{"formula": "GeLa4Sb2Te", "sg": "P2/m", "xc": "r2SCAN+rVV10", "reflectance (450 nm) [%]": 34, "reflectance (550 nm) [%]": 34, "reflectance (633 nm) [%]": 34, "reflectance (650 nm) [%]": 34}